First-principles data

Mo2S2SeTe (P3m1), neutral Mo-site vacancy (VMo) (site 4 of 4), relative to the pure elements, supercell of 36 atoms
functional: rVV10
defect formation energy: 4.81 eV

SnBiSbTe4, neutral antisite Bi on the Sn sublattice (BiSn) in a sheet, relative to the pure elements, supercell of 28 atoms
functional: DFT (PBEsol)
remark: doubtful: it includes the strain energy of another functional's geometry
defect formation energy: 0.72 eV

orthorhombic PdS2 (Pbca), neutral S vacancy, 24-atom cell, Pd-rich
functional: PET-OMat-S (machine-learned potential)
remark: doubtful: it includes the strain energy of another functional's geometry
defect formation energy: 1.33 eV

InGaMgO4 (R3m), neutral Ga-site vacancy (VGa), relative to the pure elements, supercell of 28 atoms
functional: SevenNet-l3i5 (machine-learned potential)
defect formation energy: 8.23 eV